At the DFT (r2SCAN) level, CsCu4S3 (space group P4/mmm) shows a shear modulus of elasticity of 23 GPa and a Young's modulus (Y) of 61 GPa.